| compound | symmetry | functional | n∞ | optical permittivity ε_opt | index of refraction at 589 nm | Δn(λ → ∞) | birefringence at 589 nm | energy at which direct absorption first reaches 1 per micrometre [eV] |
|---|---|---|---|---|---|---|---|---|
| Sr2ErNpN4 | P2/m | r2SCAN shifted to the HSE06 gap | 2.61 | 6.81 | 2.75 | 0.332 | 0.191 | 1.65 |
| GeNbSe4 | P21, monoclinic | r2SCAN+rVV10 shifted to the HSE06 gap | 3.26 | 10.7 | 3.46 | 0.369 | 0.973 | 1.41 |